Computed values

N_O-H complex near the a-HfO2/a-InGaZn4O7 interface (distance from interface 1 into the amorphous InGaZn4O7: 0.5 Å) was studied in DFT-r2SCAN (remark: one site in one model; not checked against measurements), where its binding energy (positive if bound) relative to interstitial H 5.8 Å into the amorphous InGaZn4O7, Fermi level at the CBM of amorphous InGaZn4O7 equals 1.15 eV.